Computed values

r2SCAN+U run on LiNi5CoO8 (space group Immm) finished: magnetic moment = 0.00 μB per atom
r2SCAN meta-GGA run on intermetallic MoFe2Ga4 (space group I4/mmm) finished: calculated band gap = 0.00 eV
r2SCAN meta-GGA run on B12H12Mg (space group R-3) finished: calculated band gap = 5.51 eV
r2SCAN meta-GGA run on CaSiAs2S6 (space group P21/c) finished: density = 2.64 g/cm³, energy above competing phases = 112 meV/atom, cohesive energy = 3.73 eV/atom
a learned potential, Reuss's bound at 300 K, on a structure that the potential relaxed and DFT didn't run on GaAl2V3O12 (space group C2) finished: Reuss bulk modulus at 300 K by a learned potential = 15.7 GPa
r2SCAN meta-GGA run on aluminum titanium tantalum nitride (AlTiTaN4) (space group P4122) finished: density = 6.76 g/cm³, energy above competing phases = 100 meV/atom, cohesive energy = 6.48 eV/atom
DFT (PBEsol) run on iron cobalt boride (Fe4CoB3) (space group I4/mcm), (111) surface finished: surface energy = 3.31 J/m²
r2SCAN meta-GGA run on intermetallic Ti4CrGa3 (space group I4/mcm) finished: calculated band gap = 0.00 eV
r2SCAN meta-GGA run on scandium platinum germanide (Sc4Pt7Ge6) (space group Im-3m) finished: calculated band gap = 0.00 eV
r2SCAN meta-GGA run on LaNiB (space group Pnma) finished: volume = 17.1 Å³ per atom
r2SCAN+U run on strontium copper oxide (SrCuO2) (space group Cmcm) finished: shear modulus = 48 GPa, Young's modulus = 125 GPa
HSE06 hybrid DFT run on CuMg2NiO4 (space group Imma) finished: volume = 9.3 Å³ per atom
r2SCAN+rVV10 run on barium tin arsenide (BaSn2As2) (space group P42mc) finished: formation energy = -0.62 eV per atom
r2SCAN+rVV10 run on LaCu3Sb2 (space group P21/m) finished: volume = 20.5 Å³ per atom
r2SCAN+U run on magnesium cobalt oxide (MgCoO3) (space group Fddd) finished: density = 4.35 g/cm³, energy above competing phases = 107 meV/atom
r2SCAN meta-GGA run on ordered PtHg0.5Cd0.5 (space group P4/mmm) finished: shear modulus = 45 GPa, Young's modulus = 125 GPa
r2SCAN meta-GGA run on Ti2Fe2Ir2GaGe (space group P-4m2) finished: formation energy = -0.56 eV per atom
HSE06 hybrid DFT run on AlO4P (space group P42/m) finished: calculated band gap = 7.35 eV; vs measured: AlO4P (phase not stated): optical gap 8.1 eV
r2SCAN+rVV10 run on NbS3-HP (space group P21/m), (201) surface finished: surface energy = 0.22 J/m²
r2SCAN meta-GGA run on intermetallic CaMn2Co5 (space group R-3m) finished: magnetic moment = 0.00 μB per atom
r2SCAN meta-GGA run on NaCaSb (space group P4/nmm), (110) surface finished: ionization energy = 3.29 eV
r2SCAN meta-GGA run on yttrium gold oxide (YAu3O6) (space group P21/c) finished: magnetic moment = 0.00 μB per atom
r2SCAN meta-GGA run on Cr2O3 (space group R-3c), plane: (0 0 1), along: 1 0 0 finished: ideal shear strength of the (001) planes along a = 27.8 GPa, shear strain at the peak stress = 22 %
r2SCAN meta-GGA run on Ag3GeO5Sc (space group P-1) finished: density = 6.62 g/cm³, energy above competing phases = 34 meV/atom, cohesive energy = 4.63 eV/atom
r2SCAN meta-GGA run on intermetallic IrAg (space group P4/nmm) finished: formation energy = 0.04 eV per atom
r2SCAN+rVV10 run on zirconium platinum antimonide (Zr2PtSb4) (space group C2/m) finished: formation energy = -0.62 eV per atom
PBEsol+DMFT at 600 K with a fixed double counting run on barium molybdenum antimonide (BaMo4Sb12) (space group Im-3), double counting: fixed, kelvin: 600 finished: magnetic ions' share of the states at the poorer edge of the gap by DMFT, taken as 0 if there is no gap or a wide band sets it = 0.00 %
r2SCAN+rVV10 run on CHfO4 (space group P-1) finished: formation energy = -2.56 eV per atom
r2SCAN+rVV10 run on cobalt aluminum telluride (Co5Al2Te3) (space group P4/nmm) finished: largest atomic moment = 1.63 μB, magnetisation = 0.00 T, size of the spin polarisation at Fermi level = 0.00 %, lead of parallel spins over the best other order = -46 meV per magnetic atom
r2SCAN meta-GGA run on intermetallic CaCr2Bi2 (space group P-3m1) finished: magnetic moment = 1.60 μB per atom
r2SCAN meta-GGA run on intermetallic Mn2FeOs(212) (space group P4/mmm) finished: work function = 4.33 eV
the RPA on formation and cohesion (on r2SCAN's orbitals) run on intermetallic CaIn2 (space group Fd-3m) (remark: from fcc In) finished: formation energy by the RPA = -0.35 eV per atom